Calculated properties

Formula	Case	Theory	Remark	Average reaction energy from zero to this coverage [eV]
Br adsorbed on clean InP(110), coverage 2.7 nm⁻²	reaction 1/2 Br2(g) → Br(surface), in-plane supercell area: 1.47 nm2	RPA@PBEsol//r2SCAN+rVV10	r2SCAN+rVV10 missed its lab check on metals; a rebuilt layer, which a real surface needn't reach	-1.64